Simulation summary

MgLa2Sn9 [P4/mmm], substitutional Pb on the Sn site (site 3 of 4), 1 in every 18 substituted | SevenNet-l3i5 (machine-learned potential) | ΔE_sub 0.18 eV
V3Cr3Ge2 [R32] | PET-OMat-S (machine-learned potential) (remark: without LO-TO splitting) | top zone-centre optical mode 302 cm⁻¹
In4Se3S [Pm], 2D form, thickness of 2 layers | r2SCAN+rVV10 | calculated band gap 1.54 eV
Sn3Te2S2 [C2/m] | DFT (PBEsol) (remark: without LO-TO splitting) | top zone-centre optical mode 242 cm⁻¹
Mo3S4 [R-3] | GFN1-xTB (tight binding) | calculated widest band gap in the vicinity of the Fermi level 0.460 eV | calculated E_gap (HOMO-LUMO) 0.000 eV; vs measured: band gap 0 eV (Mo6PbS8 type, a metal, no gap)
Sc3Co2RhPt6 [C2/m] | DFT (PBEsol) | calculated density 14.33 g/cm³ | average nearest-neighbour interatomic distance 2.714 Å | lattice constant a 9.518 Å | lattice parameter b 5.514 Å | c lattice constant 6.740 Å | β angle of the conventional unit cell 90.35 degrees
Y2CuAl3 [P3m1] | DFT (PBEsol) | volume per atom 20.0 Å3/atom
Cs2Pd3S4 [Fmmm], (110) surface, 10.8 Å film | r2SCAN meta-GGA (remark: doubtful: a missing or small moment may come from starting with too little spin, or none) | calculated band gap 0.00 eV
Sr3In4Ge2 [C2/m] | r2SCAN+SOC (remark: doubtful: it includes the strain energy of another functional's geometry) | E_f -0.57 eV/atom
Heusler LiNi2Ge, neutral Ge monovacancy, vs. pure elements, 32 atoms/cell | PET-OMat-S (machine-learned potential) | energy of formation 3.07 eV
Li2CaAg2P2 [R-3m], (10-11) face, 3.6 Å thick | r2SCAN+D4+SOC | electron affinity (EA) 2.99 eV
TiMoCu [P4/nmm] | PBEsol+DMFT | largest persistent d-electron local moment in the paramagnet 0.095 μ_B | largest instantaneous d-electron local moment 1.747 μ_B | mass enhancement factor 1.114